According to transition-state theory on optB88-vdW//r²SCAN+rVV10 (no better than guessing on published processes), the initial uptake of bis(tert-butylimido)bis(dimethylamido)molybdenum with no inhibitor on bare Cu(111) versus amorphous SiO2 with 4.1 OH per nm² (precursor at 10 Pa) (remark: r2SCAN+rVV10 missed its lab check on sticking probabilities; first steps on ideal surfaces, not a film's selectivity; one patch of a glass that a learned potential made; the limits are for a further step that takes 1 s or no time; the slab has a lower form; this approach missed its lab check on selectivity; uptake on SiO2 may be too high) has a lower limit of log10 r$_{uptake}$(Cu(111)) − log10 r$_{uptake}$(SiO$_2$) at 350 °C of -5.4.